First-principles data

Task: estimate the r2SCAN meta-GGA result for ScFeRhIr [F-43m].
Answer: Fermi-level DOS projected onto Sc 3d orbitals (per eV per Sc atom) 0.23, Fermi-level DOS projected onto Fe 3d orbitals (per eV per Fe atom) 0.61, Fermi-level DOS projected onto Rh 4d orbitals (per eV per Rh atom) 0.28 and Fermi-level DOS projected onto Ir 5d orbitals (per eV per Ir atom) 0.082

Q: What does r2SCAN meta-GGA give for Nb2Co7 [Fmmm]?
A: The mean Bader basin volume V_Bader of Nb is 13.3 Å^3 and the mean Bader basin volume V_Bader of Co is 11.9 Å^3.

Q: What does r2SCAN meta-GGA give for La2Fe2Al [Cmmm]?
A: The mean atomic spin moment of iron including its induced spin density is 1.95 μ_B.

Task: estimate the HSE06 hybrid DFT result for NASICON NaSn2(PO4)3 [R-3c].
Answer: calculated minimum direct energy gap 5.36 eV, calculated band gap with SOC 5.37 eV and calculated SOC-corrected minimum direct gap 5.37 eV